DFT results

Compound, System, Theory, Remark, "ΔE, separated reactants → adsorbed products, annealed surface [eV]"
a-HfO₂ surface covered with fluorine at 6.7 atoms/nm², "reaction MoOCl4 → MoOCl3* + Cl* (with one of the surface's O pulled off it and onto the Mo in the product's settled form), 1.19 nm² cell", optB88-vdW//r2SCAN+rVV10, not checked against measurements; one patch of a glass that a learned potential made; the slab has a lower form, -1.79